Simulation summary

We ran GGA-PBEsol on Br6CsIrKRb (No. 216) (remark: doubtful: the cell and its end members may not have kept one structure) and found that its enthalpy of mixing ΔH_mix from the Fm-3m end members Cs2KIrBr6 and Rb2KIrBr6 is 0.200 meV/atom.